InGaZnO4 (R3m) with W on 11.1% of the Ga sites (1.4×10²¹ cm⁻³), crystal with Ga and Zn in separate layers, periodic array of neutral dopants, at the undoped r2SCAN lattice, site symmetry m, no spin-orbit coupling by LAK on r2SCAN geometries (remark: not checked against measurements; another form is close in energy, and other methods may prefer it) → mean energy of the lowest majority-spin W d level in the conduction band (above the valence band edge) 2.32 eV, bottom of the lowest majority-spin W d level in the conduction band (above the valence band edge) 2.30 eV, top of the lowest majority-spin W d level in the conduction band (above the valence band edge) 2.34 eV, occupation of the lowest majority-spin W d state in the CB 100 %, share on W of the lowest majority-spin W d level in the conduction band 71 %
P42/mnm phase of SnO2 in which tungsten substitutes for 2.08% of the tin atoms (5.7×10²⁰ dopants per cm³), periodic array of neutral dopants, at the undoped r2SCAN lattice, no spin-orbit coupling by LAK on r2SCAN geometries (remark: not checked against measurements) → mean energy of the lowest majority-spin W d level in the conduction band (above the valence band edge) 3.24 eV, bottom of the lowest majority-spin W d level in the conduction band (above the valence band edge) 3.24 eV, top of the lowest majority-spin W d level in the conduction band (above the valence band edge) 3.26 eV, occupation of the lowest majority-spin W d state in the CB 0.0 %, share on W of the lowest majority-spin W d level in the conduction band 66 %